DFT results

Q: What does HSE06 hybrid DFT give for the F(i)-Mg(Zr) associate in monoclinic ZrO2 [P21/c] (remark: Mg_Zr–F_i(-1) can rearrange into a lower defect; Mg_Zr–F_i can rearrange into a lower defect; the host may rearrange around Mg_Zr(+2); F_i(+1) can rearrange into a lower defect; F_i can rearrange into a lower defect)?
A: The E_bind (Fermi level at the host's own trapped hole's level, positive = bound) is -0.50 eV.

Q: What does HSE06 hybrid DFT give for the Y(Al)-Sc(Al) associate in w-AlN?
A: The E_bind (Fermi energy at the valence band edge, positive = bound) is -0.03 eV, the E_bind (Fermi energy at mid-gap, positive = bound) is -0.02 eV, the E_bind (Fermi energy at the conduction band edge, positive = bound) is 0.20 eV and the E_bind (neutral defects, positive = bound) is -0.02 eV.

Task: estimate the r²SCAN+rVV10 result for the random-alloy phase of HfxZr1−xS2 (x = 0.114) [P-3m1].
Answer: ΔH_mix 0.2 meV/atom, regular-solution interaction parameter 0.007 eV per shared site, theoretical density 4.02 g/cm³ and unit-cell volume increase over the Vegard value 0.0 %

Task: estimate the r2SCAN meta-GGA result for the Zr(Hf)-W(Hf) associate in baddeleyite-type HfO2 (remark: some electrons of W_Hf–Zr_Hf(-3) may be the host's own).
Answer: metastable transition level ε(2-/3-) measured from the VBM 4.31 eV

Task: estimate the r2SCAN meta-GGA result for the neutral V(Ge) defect in YNiAl4Ge2 [R-3m] (Ge-rich regime).
Answer: formation energy before relaxation 2.42 eV and ΔM_net 0.0 μ_B

Q: What does r²SCAN with HSE06 band edges give for the H(i) defect in K4SnO4 [P-1] (remark: further charges may be stable)?
A: The unpaired-electron count n_unp at a net charge of +1 is 0.00 and the unpaired-electron count n_unp at a net charge of 0 is 1.

Q: What does r²SCAN+rVV10 with HSE06 band edges give for interstitial S in Pd3P2S8 [P-3m1] (in the growth that favours it most)?
A: The formation energy ΔEf with the Fermi level at the center of the bandgap is 1.48 eV.

Q: What does r2SCAN meta-GGA give for the (10-11) surface of Nb2InC MAX phase (outermost layer half a plane of C, subsurface In)?
A: The direction-averaged surface stress (tensile positive) is 1.1 N/m.

Q: What does r2SCAN meta-GGA give for the (010) surface of Mg2PdO4 [Cmmm] (outermost layer half a plane of PdO2, subsurface O, from the bulk band edges)?
A: The valence band maximum below the vacuum level is 6.66 eV.

Q: What does r2SCAN meta-GGA give for the (10-12) surface of ScCrC2 [P63/mmc] (ending in C over Cr)?
A: The γ_surf is 2.07 J/m².

Task: estimate the DD-RSH-CAM result for the Li(Be) defect in chalcopyrite BeSnAs2 [I-42d].
Answer: transition level ε(0/-) measured from the VBM 0.03 eV and transition level ε(0/-) measured down from the CBM 1.30 eV

Task: estimate the HSE06 hybrid DFT result for the (110) surface of CdSO4 [Cmcm] (outermost layer O, subsurface S and 2 O, from the bulk band edges).
Answer: valence band maximum below the vacuum level 10.81 eV

Q: What does r2SCAN meta-GGA give for the (10-11) surface of Hf2InN [P63/mmc] (outermost layer In, subsurface Hf)?
A: The WF is 3.76 eV.

Q: What does r²SCAN with HSE06 band edges give for Li on Cd's site in Cu4CdZnSn2S8 [P-42m] (in the growth that favours it most)?
A: The formation energy in the 0 charge state with the Fermi level at the valence band maximum is 0.76 eV and the formation energy in the -1 charge state with the Fermi level at the valence band maximum is 0.82 eV.

Task: estimate the r²SCAN+U result for the (001) surface of Ca3Fe4V6O24 [P-1] (outermost layer FeO2, subsurface V, from the bulk band edges).
Answer: E_vac − E_CBM 4.88 eV

Q: What does r2SCAN meta-GGA give for the (210) surface of Ca2NF [Fd-3m] (ending in Ca over Ca2N2F2, from the bulk band edges)?
A: The E_vac − E_CBM is 0.76 eV.